Calculated properties

We ran DFT (PBEsol) on Ru at the Σ7 (321)[-111] symmetric tilt grain boundary in fcc Ir (1.21 solute atoms per nm²) (remark: the same calculation in r2SCAN missed its lab check; the solute's site lies off the boundary plane) and found that its lowest segregation energy E_seg,min with respect to the most stable solute site in bulk Ir (negative if bound) is -0.03 eV.